Simulation summary

anti-Ruddlesden–Popper Ca₄As₂O in I4/mmm, tetragonal, +2% axial strain in the [001] direction by DFT-PBE → hole effective mass mh* harmonically averaged over directions 0.317 m₀
AgNO3 in R3c by DFT-PBEsol → compression modulus 29 GPa; vs measured: AgNO3 (Pbca): bulk modulus = 28.8 GPa
InGaPSb in R3m, rhombohedral by DFT-PBE → near-Fermi-level density of states (DOS, window half-width ≈ 0.2 eV) 0.157 states/eV per atom, Fermi-surface average of vF 3.610 10⁵ m/s
BaZrNi₈Sn₂ in Cmmm, orthorhombic by MACE-MPA-0 (machine-learned potential) (remark: without LO-TO splitting) → highest optical phonon frequency at Γ 286 1/cm